Simulation summary

Formula  Space group  System  Functional  min. optical phonon freq. at Γ (imag. as negative) [cm^-1]
ordered Ge<sub>0.25</sub>Si<sub>0.75</sub>  R3m, No. 160  -1.5% (0001) biaxial strain  Tersoff (force field)  147.8
Sb<sub>2</sub>Se<sub>2</sub>Te  R-3m, No. 166  +1% (0001) biaxial strain  PBE+D3  56.06